First-principles data

With r2SCAN+rVV10, we obtain for rhombohedral Cd5Te4S (R3m, No. 160) a ΔHf of -0.54 eV atom⁻¹.
With Boltzmann equation in the hybrid HSE06, we obtain for rhombohedral GaGe2Si4As (R3m, No. 160) (temperature: 300) an average lattice thermal conductivity at 300 K from the Boltzmann transport equation (HSE06) of 52.42 W/(m K), a lowest directional lattice thermal conductivity at 300 K from the Boltzmann transport equation with HSE06 of 36.12 W/(m K), a ratio of κL along the most conductive direction to that along the least conductive at 300 K (Boltzmann transport, HSE06) of 1.68, a mean ratio of phonon linewidth to phonon frequency at 300 K from the Boltzmann equation with HSE06 force constants of 0.28 % and a ratio of coherences' conductivity κC to total lattice thermal conductivity at 300 K (Boltzmann equation, HSE06) of 0.39 %.
Calculations on orthorhombic Zn2Pt2SnO8 (Cmc21, No. 36) with r2SCAN yield a modulus of rigidity (G) of 57 GPa and a Young's modulus (Y) of 151 GPa.
With r2SCAN, we obtain for triclinic Mg4Sn3O10 (P-1, No. 2) a magnetic moment per atom of 0.00 Bohr magnetons per atom.
Calculations on Rh2P (Fm-3m) with PBEsol yield an electrical resistivity of a square nanowire 8 nm wide at 300 K (with SOC) of 16.0 micro-ohm cm.
With PBEsol, we obtain for the (112) surface of Ca2ReC2 (Pnma) an E_vac − EF of 3.05 eV.
With r2SCAN, we obtain for trigonal NaYCd2S4 (P-3m1, No. 164) a theoretical density of 4.00 g cm⁻³, an energy above the lowest-energy combination of other phases of 37 meV/atom and an atomisation energy per atom of 3.83 eV atom⁻¹.
Calculations on monoclinic SrCaMg4BiSb3 (P21/m, No. 11) with r2SCAN yield a bulk modulus K of 39 GPa.
With r2SCAN, we obtain for ScHO (F-43m) a bulk modulus K of 160 GPa.
Calculations on rhombohedral BeWN2 (R3m, No. 160) with r2SCAN yield a theoretical density of 10.34 g cm⁻³, an energy above the lowest-energy combination of other phases of -89 meV/atom and an atomisation energy per atom of 6.25 eV atom⁻¹.
Calculations on cubic V2WRe (Fm-3m, No. 225) (spin-orbit: if heavy) with the bands' velocities (r2SCAN, with PBEsol's spin-orbit correction) yield a plasma frequency (r2SCAN, with any SOC correction) of 6.43 eV.
Calculations on monoclinic cobalt(II) pyrovanadate (P21/c, No. 14) (temperature: 300) with Boltzmann equation in r2SCAN+U yield a mean relative phonon linewidth at 300 K (r2SCAN+U) of 1.9 % and a relative contribution of phonon coherences to the lattice thermal conductivity at 300 K (BTE, r2SCAN+U) of 9.40 %.